Formula  Method  Remark  log₁₀ of the forward rate constant k_f (s⁻¹) at 200 °C  log₁₀ of the forward rate constant k_f (s⁻¹) at 300 °C  log₁₀ of the forward rate constant k_f (s⁻¹) at 400 °C  log10 of the backward rate constant in site⁻¹ s⁻¹ at 300 °C and unit coverages
H transfer to the surface, SiHOC(CH₃)(CHC(CH₃)(O))* → SiOC(CH₃)(CHC(CH₃)(O))* + H*, on Ru(0001)  harmonic transition-state theory on RPBE//rev-vdW-DF2  -  10.8  11.3  11.6  9.6
decomposition of adsorbed CCCHCHCC to adsorbed CHCHCC and adsorbed C2 on the Mo(111) surface  harmonic transition-state theory on r2SCAN+rVV10//rev-vdW-DF2  the same calculation in rev-vdW-DF2 missed its lab check on barriers  0.3  2.6  4.2  0.5